Computed values

We ran r2SCAN shifted to the HSE06 gap on Ba2In2O5 in C2/c and found that its refractive index in the long-wavelength limit is 2.02, its high-frequency relative permittivity is 4.08, its optical constant n at 589 nm is 2.11, its optical anisotropy Δn in the long-wavelength limit is 0.058, its Δn at 589 nm is 0.080 and its photon energy hν at the 1 per micron onset of direct absorption is 2.61 eV.

When monoclinic Rb3Cd2CrCl9 in C2/m is calculated with r2SCAN+U+rVV10 shifted to the HSE06 gap, the refractive index in the long-wavelength limit is 1.77, the high-frequency relative permittivity is 3.15, the optical constant n at 589 nm is 1.87, the optical anisotropy Δn in the long-wavelength limit is 0.048, the Δn at 589 nm is 0.198 and the photon energy hν at the 1 per micron onset of direct absorption is 2.24 eV.

We ran r2SCAN+rVV10 shifted to the HSE06 gap on triclinic C17H13ClFNO3 in P-1 and found that its refractive index in the long-wavelength limit is 1.74, its high-frequency relative permittivity is 3.04, its optical constant n at 589 nm is 1.79, its optical anisotropy Δn in the long-wavelength limit is 0.247, its Δn at 589 nm is 0.286 and its Abbe number is 20.

When Li4CoMnO6 in C2 is calculated with r2SCAN+U shifted to the HSE06 gap, the refractive index in the long-wavelength limit is 2.33, the high-frequency relative permittivity is 5.41, the optical constant n at 589 nm is 2.48, the optical anisotropy Δn in the long-wavelength limit is 0.217, the Δn at 589 nm is 0.275 and the Abbe number is 10.

We ran r2SCAN+U shifted to the HSE06 gap on cubic Mn(NO3)2 in Pa-3 and found that its refractive index in the long-wavelength limit is 1.66, its high-frequency relative permittivity is 2.76, its optical constant n at 589 nm is 1.69, its Abbe number is 35, its photon energy hν at the 1 per micron onset of direct absorption is 4.68 eV and its calculated excess of the optical onset over the energy gap is 0.25 eV.

When orthorhombic PbZrF6 in Cmme is calculated with r2SCAN shifted to the HSE06 gap, the refractive index in the long-wavelength limit is 1.69, the high-frequency relative permittivity is 2.85, the optical constant n at 589 nm is 1.71, the optical anisotropy Δn in the long-wavelength limit is 0.017, the Δn at 589 nm is 0.017 and the Abbe number is 51.

When hexagonal PuHBr2 in P6_3/mmc is calculated with r2SCAN+rVV10 shifted to the HSE06 gap, the refractive index in the long-wavelength limit is 2.02, the high-frequency relative permittivity is 4.06, the optical constant n at 589 nm is 2.07, the optical anisotropy Δn in the long-wavelength limit is 0.077, the Δn at 589 nm is 0.101 and the Abbe number is 23.

When triclinic C9H13ClNO2P in P-1 is calculated with r2SCAN+rVV10 shifted to the HSE06 gap, the refractive index in the long-wavelength limit is 1.68, the high-frequency relative permittivity is 2.81, the optical constant n at 589 nm is 1.70, the optical anisotropy Δn in the long-wavelength limit is 0.201, the Δn at 589 nm is 0.224 and the Abbe number is 33.

We ran r2SCAN+rVV10 shifted to the HSE06 gap on TlCdCl3 in Pnma and found that its refractive index in the long-wavelength limit is 2.01, its high-frequency relative permittivity is 4.02, its optical constant n at 589 nm is 2.06, its optical anisotropy Δn in the long-wavelength limit is 0.012, its Δn at 589 nm is 0.014 and its Abbe number is 25.

We ran r2SCAN shifted to the HSE06 gap on monoclinic Sr3MoO6 in P2_1/c and found that its refractive index in the long-wavelength limit is 2.08, its high-frequency relative permittivity is 4.32, its optical constant n at 589 nm is 2.16, its optical anisotropy Δn in the long-wavelength limit is 0.021, its Δn at 589 nm is 0.025 and its Abbe number is 18.

We ran r2SCAN+rVV10 shifted to the HSE06 gap on monoclinic CdZn2Se3 in Cc and found that its refractive index in the long-wavelength limit is 2.48, its high-frequency relative permittivity is 6.15, its optical constant n at 589 nm is 2.78, its optical anisotropy Δn in the long-wavelength limit is 0.012, its Δn at 589 nm is 0.017 and its photon energy hν at the 1 per micron onset of direct absorption is 2.11 eV.

We ran r2SCAN+rVV10 shifted to the HSE06 gap on Cs2NaSmCl6 in Fm-3m (remark: 4f levels left out) and found that its refractive index in the long-wavelength limit is 1.67, its high-frequency relative permittivity is 2.81, its optical constant n at 589 nm is 1.70, its Abbe number is 44, its photon energy hν at the 1 per micron onset of direct absorption is 6.56 eV and its calculated excess of the optical onset over the energy gap is 0.16 eV.

When monoclinic Cs2CdH2Br6 in C2/m is calculated with r2SCAN+rVV10 shifted to the HSE06 gap, the refractive index in the long-wavelength limit is 1.80, the high-frequency relative permittivity is 3.24, the optical constant n at 589 nm is 1.84, the optical anisotropy Δn in the long-wavelength limit is 0.097, the Δn at 589 nm is 0.107 and the Abbe number is 28.

We ran r2SCAN shifted to the HSE06 gap on K3PaSn2O6 in P-3m1 and found that its refractive index in the long-wavelength limit is 1.97, its high-frequency relative permittivity is 3.89, its optical constant n at 589 nm is 2.05, its optical anisotropy Δn in the long-wavelength limit is 0.092, its Δn at 589 nm is 0.127 and its Abbe number is 17.

We ran r2SCAN shifted to the HSE06 gap on orthorhombic KCuZrSe3 in Cmcm and found that its refractive index in the long-wavelength limit is 2.89, its high-frequency relative permittivity is 8.35, its optical constant n at 589 nm is 3.48, its optical anisotropy Δn in the long-wavelength limit is 0.594, its Δn at 589 nm is 1.162 and its photon energy hν at the 1 per micron onset of direct absorption is 1.06 eV.

We ran r2SCAN shifted to the HSE06 gap on orthorhombic SrMnS2 in Cmcm and found that its refractive index in the long-wavelength limit is 2.27, its high-frequency relative permittivity is 5.14, its optical constant n at 589 nm is 2.39, its optical anisotropy Δn in the long-wavelength limit is 0.063, its Δn at 589 nm is 0.068 and its Abbe number is 14.

We ran r2SCAN+rVV10 shifted to the HSE06 gap on monoclinic C16H6N4O4 in P2_1 and found that its refractive index in the long-wavelength limit is 2.11, its high-frequency relative permittivity is 4.46, its optical constant n at 589 nm is 2.81, its optical anisotropy Δn in the long-wavelength limit is 0.757, its Δn at 589 nm is 1.704 and its photon energy hν at the 1 per micron onset of direct absorption is 2.09 eV.

When triclinic C15H11ClO2 in P-1 is calculated with r2SCAN+rVV10 shifted to the HSE06 gap, the refractive index in the long-wavelength limit is 1.83, the high-frequency relative permittivity is 3.37, the optical constant n at 589 nm is 1.89, the optical anisotropy Δn in the long-wavelength limit is 0.407, the Δn at 589 nm is 0.474 and the Abbe number is 19.

We ran r2SCAN shifted to the HSE06 gap on triclinic FeGa2SeS3 in P1 and found that its refractive index in the long-wavelength limit is 2.27, its high-frequency relative permittivity is 5.15, its optical constant n at 589 nm is 2.35, its optical anisotropy Δn in the long-wavelength limit is 0.026, its Δn at 589 nm is 0.025 and its Abbe number is 19.

When orthorhombic CsKFe4S6 in Amm2 is calculated with r2SCAN shifted to the HSE06 gap, the refractive index in the long-wavelength limit is 2.38, the high-frequency relative permittivity is 5.66, the optical constant n at 589 nm is 2.70, the optical anisotropy Δn in the long-wavelength limit is 0.431, the Δn at 589 nm is 0.626 and the photon energy hν at the 1 per micron onset of direct absorption is 2.50 eV.

When trigonal CsHgIrF6 in P312 is calculated with r2SCAN shifted to the HSE06 gap + SOC, the refractive index in the long-wavelength limit is 1.74, the high-frequency relative permittivity is 3.04, the optical constant n at 589 nm is 2.25, the optical anisotropy Δn in the long-wavelength limit is 0.304, the Δn at 589 nm is 0.970 and the photon energy hν at the 1 per micron onset of direct absorption is 2.00 eV.

When triclinic TeSe in P1 is calculated with r2SCAN+rVV10 shifted to the HSE06 gap, the refractive index in the long-wavelength limit is 4.14, the high-frequency relative permittivity is 17.1, the optical constant n at 589 nm is 5.21, the optical anisotropy Δn in the long-wavelength limit is 0.852, the Δn at 589 nm is 1.625 and the photon energy hν at the 1 per micron onset of direct absorption is 1.12 eV. Measurements on TeSe (phase not stated) find a refractive index of 2.8 (film, at 550 nm).

When orthorhombic LuSI in Pmmn is calculated with r2SCAN+rVV10 shifted to the HSE06 gap, the refractive index in the long-wavelength limit is 2.21, the high-frequency relative permittivity is 4.87, the optical constant n at 589 nm is 2.31, the optical anisotropy Δn in the long-wavelength limit is 0.095, the Δn at 589 nm is 0.120 and the Abbe number is 16.

When K3Tl2AcO6 in C2/m is calculated with r2SCAN shifted to the HSE06 gap, the refractive index in the long-wavelength limit is 2.05, the high-frequency relative permittivity is 4.19, the optical constant n at 589 nm is 2.17, the optical anisotropy Δn in the long-wavelength limit is 0.129, the Δn at 589 nm is 0.159 and the photon energy hν at the 1 per micron onset of direct absorption is 2.46 eV.

We ran r2SCAN+U shifted to the HSE06 gap on tetragonal Mn2CrF6 in P4_2/mnm and found that its refractive index in the long-wavelength limit is 1.51, its high-frequency relative permittivity is 2.29, its optical constant n at 589 nm is 1.52, its optical anisotropy Δn in the long-wavelength limit is 0.013, its Δn at 589 nm is 0.014 and its Abbe number is 60.

When trigonal BiTiTaO6 in P-31c is calculated with r2SCAN shifted to the HSE06 gap + SOC, the refractive index in the long-wavelength limit is 2.36, the high-frequency relative permittivity is 5.55, the optical constant n at 589 nm is 2.47, the optical anisotropy Δn in the long-wavelength limit is 0.035, the Δn at 589 nm is 0.027 and the Abbe number is 15.

When tetragonal Na2TlAlO4 in I-4 is calculated with r2SCAN shifted to the HSE06 gap, the refractive index in the long-wavelength limit is 1.81, the high-frequency relative permittivity is 3.28, the optical constant n at 589 nm is 1.88, the optical anisotropy Δn in the long-wavelength limit is 0.012, the Δn at 589 nm is 0.017 and the Abbe number is 14.

We ran r2SCAN shifted to the HSE06 gap on orthorhombic Cs2MgHF3 in Immm and found that its refractive index in the long-wavelength limit is 1.59, its high-frequency relative permittivity is 2.52, its optical constant n at 589 nm is 1.60, its optical anisotropy Δn in the long-wavelength limit is 0.003, its Δn at 589 nm is 0.005 and its Abbe number is 54.

When monoclinic CuScSnSe3 in P2_1/m is calculated with r2SCAN shifted to the HSE06 gap, the refractive index in the long-wavelength limit is 3.30, the high-frequency relative permittivity is 10.9, the optical constant n at 589 nm is 4.05, the optical anisotropy Δn in the long-wavelength limit is 0.269, the Δn at 589 nm is 0.716 and the photon energy hν at the 1 per micron onset of direct absorption is 2.09 eV.

When orthorhombic K2CuMgCl5 in Cmc2_1 is calculated with r2SCAN+rVV10 shifted to the HSE06 gap, the refractive index in the long-wavelength limit is 1.68, the high-frequency relative permittivity is 2.84, the optical constant n at 589 nm is 1.71, the optical anisotropy Δn in the long-wavelength limit is 0.023, the Δn at 589 nm is 0.026 and the Abbe number is 45.

When monoclinic La(SeO3)F in P2_1/c is calculated with r2SCAN shifted to the HSE06 gap, the refractive index in the long-wavelength limit is 1.83, the high-frequency relative permittivity is 3.36, the optical constant n at 589 nm is 1.86, the optical anisotropy Δn in the long-wavelength limit is 0.066, the Δn at 589 nm is 0.070 and the Abbe number is 42.

When trigonal CeCu2P2 in P-3m1 is calculated with r2SCAN shifted to the HSE06 gap, the refractive index in the long-wavelength limit is 4.68, the high-frequency relative permittivity is 21.9, the optical constant n at 589 nm is 5.28, the optical anisotropy Δn in the long-wavelength limit is 0.132, the Δn at 589 nm is 0.920 and the photon energy hν at the 1 per micron onset of direct absorption is 1.16 eV.